At the r2SCAN level, AlHf6O9N3 (space group R3) shows a shear modulus μ of 91 GPa and a Young modulus of 240 GPa.
According to r2SCAN, LaCuOS (space group P4/nmm, No. 129) has a shear modulus μ of 43 GPa and a Young modulus of 112 GPa.
At the r2SCAN level, InBr₃ (space group P-3, No. 147) shows a shear modulus μ of 13 GPa and a Young modulus of 33 GPa.
At the r2SCAN level, Zr2Ru3Sb2 (space group R3m) shows a shear modulus μ of 89 GPa and a Young modulus of 230 GPa.
According to r2SCAN+rVV10, Cs₃Bi₇ (space group P2₁2₁2₁, No. 19) has a shear modulus μ of 5 GPa and a Young modulus of 14 GPa.
At the r2SCAN level, alpha-Ge₃N₄ shows a shear modulus μ of 99 GPa and a Young modulus of 253 GPa. When Ge3N4 (γ, spinel, Fd-3m) is measured, the shear modulus is 141 GPa (nanoindentation).
At the PBEsol level, Cu₃Al (space group I4/mmm, No. 139) shows a shear modulus μ of 44 GPa and a Young modulus of 121 GPa. In experiments on Cu3Al (bcc, Im-3m), the Young's modulus is 81.4 GPa (polycrystal, 873 K).
According to r2SCAN, Tl2ZrSe3 (space group P21/m) has a shear modulus μ of 16 GPa and a Young modulus of 40 GPa.
According to r2SCAN+rVV10, ordered K₀.₅Li₀.₅BaAgPoTe₂ (space group Pmmn, No. 59) has a shear modulus μ of 21 GPa and a Young modulus of 51 GPa.
At the r2SCAN level, MgHfNi₄ (space group F-43m, No. 216) shows a shear modulus μ of 79 GPa and a Young modulus of 206 GPa.
At the r2SCAN level, Ta₄ReRu (space group Cmmm, No. 65) shows a shear modulus μ of 122 GPa and a Young modulus of 317 GPa.
According to r2SCAN+U, Sr₆Ni₅O₁₅ (space group R-3, No. 148) has a shear modulus μ of 55 GPa and a Young modulus of 143 GPa.
According to r2SCAN, Zr₂CN (space group Fd-3m, No. 227) has a shear modulus μ of 180 GPa and a Young modulus of 435 GPa.
According to r2SCAN, ordered GaSb₀.₈P₀.₂ (space group I-4, No. 82) has a shear modulus μ of 38 GPa and a Young modulus of 94 GPa.
According to r2SCAN+U, Cu₃Mo₂O₉ (space group P-1, No. 2) has a shear modulus μ of 26 GPa and a Young modulus of 65 GPa.
According to r2SCAN+rVV10, SiTe₂O₈ (space group P2₁, No. 4) has a shear modulus μ of 95 GPa and a Young modulus of 217 GPa.